DFT results

r²SCAN ΔSCF run on amorphous oxide of In and Zn in the atomic ratio 2:1, nearest metal to an H on metal at an O vacancy holding one H (charge -1; with two electrons trapped on metals) (remark: not checked against measurements; a learned potential made the glass; most sites may ionize in a larger cell; some sites aren't minima in HSE06; some sites include a lasting rearrangement of the glass; most sites are probably less stable than at charge +1) finished: 1σ width of the In 3d core-level shift (CLS) distribution for the 12 sites where that species is In = 0.20 eV, 1σ width of the Zn 2p core-level shift (CLS) distribution for the 8 sites where that species is Zn = 0.12 eV
rev-vdW-DF2 run on Cl adatom on Al/Ni-terminated NiAl(110) pre-dosed with CH3 at 7.5 nm⁻², A = 0.94 nm² (remark: the layer has a lower arrangement that the search missed) finished: minimum adsorbate–surface Cl–Al distance = 2.26 Å
r²SCAN+rVV10 run on Si0.5Ge0.5(100) with Si–Ge dimers carrying OH on Si and H on Ge, on alternate sides of the row, etch step (*GeH)(*Si)2Si(OH) + H2O(g) → (*GeH)(*Si)Si(OH)2 + *SiH (H2O breaking the Si-Si back bond), r(Si–O) 1.66 Å, r(Si–Si) 2.35 and 2.37 Å, r(Si–Ge) 2.47 Å in the initial state, 1.22 nm² cell (remark: one random arrangement of the alloy) finished: ZPE(TS) − ZPE(adsorbed state) = -0.04 eV, zero-point energy correction to the transition-state energy, relative to the separated reactants = 0.05 eV, zero-point energy contribution to the adsorption energy prior to reaction = 0.09 eV, zero-point vibrational energy correction to the reaction energy, separated reactants to product = 0.03 eV
DD-PBE0 on HSE06 geometries run on rutile germania, substitutional molybdenum on the germanium site (Mo_Ge), charge 0, S = 1, approximately D2h symmetry finished: total net spin on germanium atoms = 0.07 electrons, total net spin on molybdenum atoms = 1.57 electrons, total net spin on oxygen atoms = 0.36 electrons
vdW-DF2 run on acetic acid adsorbed on TiN(111), with a full layer of F in the places of the next N, coverage 1.08 per nm², intact (remark: not checked against measurements; an idealized termination) finished: adsorption energy, defined as E(adsorbate/surface) − E(surface) − E(free adsorbate) = -0.31 eV
PW6B95-D3(BJ)//ωB97X-D3(BJ) run on gas-phase protolysis Ru(C2H5)Cp(CO)2 + CH3CH2OH → Ru(CH3CH2O)Cp(CO)2 + C2H6 (remark: the same calculation in ωB97M-V missed its lab check on transition metals' reaction enthalpies) finished: reaction enthalpy ΔHr (298 K) = 4.7 kJ mol⁻¹
HSE06-D3(BJ)//r²SCAN+rVV10 run on NiF2 (110), reaction Ni* + F* + SiH4(g) → NiH* + SiH3F(g) at a top Ni atom (originally bonded to 5 F), cell area 1.20 nm² (remark: not checked against measurements) finished: ligand uptake energy (negative = exothermic) = 0.01 eV
BEEF-vdW on rev-vdW-DF2 geometries run on clean rutile TiO2 (110) surface, ordered monolayer of the alcohol C8H18O (R-OH → RO* + H*, R = octyl, H* on a surface anion), 3.49 molecules per square nanometre, with 2 in the computational cell (remark: this kind of calculation missed its lab check; sensitive to the slab's thickness; such changes were mostly too negative; protons moved, so the layer isn't quite the equation's product) finished: coating-induced vacuum level shift without band bending = -1.60 eV